{"compound": "RbK2NiF6", "space_group": "#87", "method": "PBE+U", "maximum site-projected spin moment [Bohr magnetons]": 2.310}
{"compound": "Li4Co3NiO8", "space_group": "#166", "method": "PBE+U", "maximum site-projected spin moment [Bohr magnetons]": 1.480}
{"compound": "EuPdCd", "space_group": "#62", "method": "PBE+U", "maximum site-projected spin moment [Bohr magnetons]": 6.740}
{"compound": "Cr2AsP7", "space_group": "#9", "method": "GGA-PBE", "maximum site-projected spin moment [Bohr magnetons]": 1.280}